{"formula": "Sn2CdMgO6", "sg": "R3", "xc": "DFT-LDA", "atomic volume [Å³ per atom]": 11.8}